Simulation summary

| crystal | symmetry | functional | cell volume per atom [Å^3/atom] |
|---|---|---|---|
| C3Mg2 | C2/m | HISS | 11 |